DFT results

rhombohedral perovskite AlLaO₃, pair made of nitrogen on the oxygen site and nitrogen on the oxygen site, charge +2, C1 symmetry, local vibrational mode: the only one, mainly a stretch of N-N by r²SCAN => share of the mode's kinetic energy (on one of the defect's two N) 0.52, share of the mode's kinetic energy (on the other of the defect's two N) 0.48, angle of the motion from the c axis (for one of the defect's two N) 34 degrees
zinc-blende GaAs (F-43m), N on As's site next to Sn on Ga's site, charge 0, C3v symmetry, local vibrational mode: the 2nd highest of 2 by r²SCAN (remark: less sure, as it changed much with one k-point; may lie within the host's longitudinal optical band) => share of the mode's kinetic energy (on the defect's N) 0.64, share of the mode's kinetic energy (on a Ga 2.03 Å from the defect's N, the highest in share of 3 such) 0.05, share of the mode's kinetic energy (on a Ga 2.03 Å from the defect's N, the 2nd highest in share of 3 such) 0.05, share of the mode's kinetic energy (on a Ga 2.03 Å from the defect's N, the 3rd highest in share of 3 such) 0.05, angle of the motion from a ⟨111⟩ direction (for the defect's N) 0 degrees
zinc-blende SiGe (#216), pair made of boron on the germanium site and phosphorus on the germanium site, an ordered alloy, charge 0, Cs symmetry, local vibrational mode: the 2nd highest of 10 by r²SCAN => share of the mode's kinetic energy (on the defect's B) 0.80, share of the mode's kinetic energy (on a Si 2.10 Å from the defect's B, the highest in share of 3 such) 0.08, share of the mode's kinetic energy (on a Si 2.10 Å from the defect's B, the 2nd highest in share of 3 such) 0.05, share of the mode's kinetic energy (on a Si 2.10 Å from the defect's B, the 3rd highest in share of 3 such) 0.05, angle of the motion from a ⟨100⟩ direction (for the defect's B) 17 degrees
CuAu-type GaInAs₂, pair made of sulfur on the arsenic site and an arsenic-site vacancy, In and Ga in alternate (001) planes (the real alloy is mostly random), charge 0, C1 symmetry, local vibrational mode: the only one by r²SCAN (remark: may lie within the host's longitudinal optical band) => share of the mode's kinetic energy (on the defect's S) 0.71, share of the mode's kinetic energy (on an In 2.58 Å from the defect's S) 0.04, share of the mode's kinetic energy (on a Ga 2.42 Å from the defect's S, the higher in share of 2 such) 0.04, share of the mode's kinetic energy (on a Ga 2.42 Å from the defect's S, the lower in share of 2 such) 0.04, angle of the motion from the c axis (for the defect's S) 35 degrees
zinc-blende ZnSe (F-43m), interstitial H, charge -1, C2v symmetry, local vibrational mode: the 2nd highest of 3 by r²SCAN (remark: the structure may be metastable in r2SCAN) => share of the mode's kinetic energy (on the defect's H) 0.99, angle of the motion from a ⟨100⟩ direction (for the defect's H) 1 degrees
alpha-GaN, pair made of indium on the gallium site and interstitial fluorine, charge -1, Cs symmetry, local vibrational mode: the 6th highest of 7 found about its light atoms, in a phonon gap by r²SCAN (remark: further local modes may be missing) => share of the mode's kinetic energy (on the defect's F) 0.69, share of the mode's kinetic energy (on an N 2.32 Å from the defect's F) 0.05, share of the mode's kinetic energy (on an N 2.42 Å from the defect's F) 0.05, share of the mode's kinetic energy (on a Ga 2.00 Å from the defect's F, the higher in share of 2 such) 0.02, share of the mode's kinetic energy (on a Ga 2.00 Å from the defect's F, the lower in share of 2 such) 0.02, angle of the motion from the c axis (for the defect's F) 73 degrees
cubic GaSb, pair made of silicon on the antimony site and an antimony-site vacancy, charge +2, Cs symmetry, local vibrational mode: the highest of 3, mainly a stretch of Ga-Si by r²SCAN => share of the mode's kinetic energy (on the defect's Si) 0.79, share of the mode's kinetic energy (on a Ga 2.38 Å from the defect's Si) 0.13, share of the mode's kinetic energy (on a Ga 2.42 Å from the defect's Si, the higher in share of 2 such) 0.03, share of the mode's kinetic energy (on a Ga 2.42 Å from the defect's Si, the lower in share of 2 such) 0.03, angle of the motion from a ⟨100⟩ direction (for the defect's Si) 16 degrees
zinc-blende CdTe (F-43m), vacancy of Te next to interstitial H, charge -1, C2v symmetry, local vibrational mode: the 3rd highest of 3, a bend or wag of H across its bonds to Cd and Cd by r²SCAN (remark: the cell may be too small) => share of the mode's kinetic energy (on the defect's H) 0.99, angle of the motion from a ⟨110⟩ direction (for the defect's H) 0 degrees
wurtzite ZnO, pair made of aluminum on the zinc site and lithium on the zinc site, charge 0, Cs symmetry, local vibrational mode: the 7th highest of 10, in a phonon gap by r²SCAN => share of the mode's kinetic energy (on an O 1.96 Å from the defect's Li, the higher in share of 2 such) 0.24, share of the mode's kinetic energy (on an O 1.96 Å from the defect's Li, the lower in share of 2 such) 0.22, share of the mode's kinetic energy (on the defect's Li) 0.13, share of the mode's kinetic energy (on a nearby Zn) 0.06
monoclinic ZrO2 (P21/c), C on O's site next to Ge on Zr's site, charge +2, at a 3-fold site of O, C1 symmetry, local vibrational mode: the highest of 2, mainly a stretch of O-C by r²SCAN => share of the mode's kinetic energy (on the defect's C) 0.67, share of the mode's kinetic energy (on an O 1.27 Å from the defect's C) 0.29, share of the mode's kinetic energy (on an O 1.29 Å from the defect's C) 0.04
4H-SiC, sulfur on the silicon site, 4H polytype, charge +2, C3v symmetry, local vibrational mode: the highest of 3, mostly of atoms other than the defect's S, in a phonon gap by r²SCAN => share of the mode's kinetic energy (on a C 1.80 Å from the defect's S, the highest in share of 4 such) 0.39, share of the mode's kinetic energy (on a C 1.80 Å from the defect's S, the 2nd highest in share of 4 such) 0.11, share of the mode's kinetic energy (on a C 1.80 Å from the defect's S, the 3rd highest in share of 4 such) 0.08, share of the mode's kinetic energy (on a C 1.80 Å from the defect's S, the 4th highest in share of 4 such) 0.06
hexagonal La₂O₃ (#164), carbon on the lanthanum site, charge +1, at a 4-fold site of O, 4-fold site of O and a 4-fold site of O, C1 symmetry, local vibrational mode: the 2nd highest of 6 by r²SCAN (remark: the structure may be metastable in r2SCAN) => share of the mode's kinetic energy (on the defect's C) 0.75, share of the mode's kinetic energy (on an O 1.31 Å from the defect's C) 0.14, share of the mode's kinetic energy (on an O 1.30 Å from the defect's C, the higher in share of 2 such) 0.07, share of the mode's kinetic energy (on an O 1.30 Å from the defect's C, the lower in share of 2 such) 0.04, angle of the motion from the c axis (for the defect's C) 89 degrees
HfSiO4 (I41/amd), Ti on Hf's site next to interstitial H, charge 0, C1 symmetry, local vibrational mode: the highest of 3, mainly a stretch of O-H by r²SCAN => share of the mode's kinetic energy (on the defect's H) 0.94, share of the mode's kinetic energy (on an O 0.98 Å from the defect's H) 0.06, angle of the motion from the c axis (for the defect's H) 89 degrees
bixbyite In₂O₃, pair made of fluorine on the oxygen site and silicon on the indium site, charge +2, C1 symmetry, local vibrational mode: the 5th highest of 5, in a phonon gap by r²SCAN (remark: may lie within the host's longitudinal optical band) => share of the mode's kinetic energy (on an O 1.70 Å from the defect's Si, the lower in share of 2 such) 0.03, angle of the motion from a ⟨100⟩ direction (for the defect's F) 13 degrees
ZrSiO₄ (#141), pair made of phosphorus on the silicon site and interstitial hydrogen, charge 0, Cs symmetry, local vibrational mode: the highest of 5, mainly a stretch of P-H by r²SCAN => share of the mode's kinetic energy (on the defect's H) 0.98, angle of the motion from the c axis (for the defect's H) 61 degrees
zinc-blende InP, interstitial phosphorus, charge +1, Cs symmetry, local vibrational mode: the 7th highest of 7 found about its light atoms, in a phonon gap by r²SCAN => share of the mode's kinetic energy (on the defect's P) 0.52, share of the mode's kinetic energy (on a P 2.23 Å from the defect's P, the higher in share of 2 such) 0.10, share of the mode's kinetic energy (on a P 2.23 Å from the defect's P, the lower in share of 2 such) 0.09, share of the mode's kinetic energy (on a nearby In, the higher in share of 2 such) 0.08, share of the mode's kinetic energy (on a nearby In, the lower in share of 2 such) 0.07, angle of the motion from a ⟨111⟩ direction (for the defect's P) 17 degrees
HfO₂ (#29), pair made of fluorine on the oxygen site and silicon on the hafnium site, charge +1, at a 3-fold site of O, C1 symmetry, local vibrational mode: the 2nd highest of 3, mainly a stretch of O-Si by r²SCAN => share of the mode's kinetic energy (on an O 1.63 Å from the defect's Si) 0.47, share of the mode's kinetic energy (on the defect's Si) 0.37, share of the mode's kinetic energy (on an O 1.64 Å from the defect's Si) 0.11
cubic Y2O3 (Ia-3), Si on Y's site next to a vacancy of O, charge +3, C1 symmetry, local vibrational mode: the 2nd highest of 4 by r²SCAN => share of the mode's kinetic energy (on the defect's Si) 0.43, share of the mode's kinetic energy (on an O 1.67 Å from the defect's Si, the higher in share of 2 such) 0.20, share of the mode's kinetic energy (on an O 1.67 Å from the defect's Si, the lower in share of 2 such) 0.18, share of the mode's kinetic energy (on an O 1.68 Å from the defect's Si) 0.14, angle of the motion from a ⟨100⟩ direction (for the defect's Si) 22 degrees
diamond-cubic Ge, pair made of a substitutional bismuth dopant and interstitial fluorine, at the measured lattice, charge 0, C3v symmetry, local vibrational mode: the only one, mainly a stretch of Ge-F by r²SCAN (remark: the cell may be too small; may depend on the cell's size and k-points) => share of the mode's kinetic energy (on the defect's F) 0.85, share of the mode's kinetic energy (on a Ge 1.95 Å from the defect's F) 0.09, angle of the motion from a ⟨111⟩ direction (for the defect's F) 0 degrees
zinc-blende AlAs (F-43m), C on As's site next to interstitial H, charge 0, C3v symmetry, local vibrational mode: the 7th highest of 9, in a phonon gap by r²SCAN => share of the mode's kinetic energy (on the defect's C) 0.20, share of the mode's kinetic energy (on an Al 2.02 Å from the defect's C, the highest in share of 3 such) 0.15, share of the mode's kinetic energy (on an Al 2.02 Å from the defect's C, the 2nd highest in share of 3 such) 0.15, share of the mode's kinetic energy (on an Al 2.02 Å from the defect's C, the 3rd highest in share of 3 such) 0.15, share of the mode's kinetic energy (on a nearby As, the highest in share of 3 such) 0.07, share of the mode's kinetic energy (on a nearby As, the 2nd highest in share of 3 such) 0.07
B1 MgO, nitrogen on the oxygen site, charge +4, Cs symmetry, local vibrational mode: the highest of 4 by r²SCAN => share of the mode's kinetic energy (on the defect's N) 0.57, share of the mode's kinetic energy (on an O 1.39 Å from the defect's N, the higher in share of 2 such) 0.20, share of the mode's kinetic energy (on an O 1.39 Å from the defect's N, the lower in share of 2 such) 0.20, angle of the motion from a ⟨111⟩ direction (for the defect's N) 20 degrees
w-AlN, interstitial aluminum, charge +3, Cs symmetry, local vibrational mode: the highest of 2, mostly of atoms other than the defect's Al by r²SCAN (remark: may lie within the host's longitudinal optical band) => share of the mode's kinetic energy (on a nearby N, the higher in share of 2 such) 0.36, share of the mode's kinetic energy (on an Al 2.44 Å from the defect's Al) 0.15, share of the mode's kinetic energy (on an N 1.82 Å from the defect's Al) 0.10, share of the mode's kinetic energy (on a nearby N, the lower in share of 2 such) 0.07, share of the mode's kinetic energy (on an Al 2.40 Å from the defect's Al, the higher in share of 2 such) 0.04, share of the mode's kinetic energy (on the defect's Al) 0.03
2H-WS2 (P63/mmc), Cl on S's site next to interstitial H, 2H polytype, at the measured lattice, charge -1, Cs symmetry, local vibrational mode: the 3rd highest of 5 by r²SCAN => share of the mode's kinetic energy (on the defect's H) 0.98, angle of the motion from the c axis (for the defect's H) 78 degrees
θ-Al₂O₃, pair made of nitrogen on the oxygen site and an aluminum-site vacancy, charge +4, at a 3-fold site of O, Cs symmetry, local vibrational mode: the 2nd highest of 3 by r²SCAN (remark: the structure may be metastable in r2SCAN) => share of the mode's kinetic energy (on the defect's N) 0.71, share of the mode's kinetic energy (on an O 1.25 Å from the defect's N, the higher in share of 2 such) 0.14, share of the mode's kinetic energy (on an O 1.25 Å from the defect's N, the lower in share of 2 such) 0.12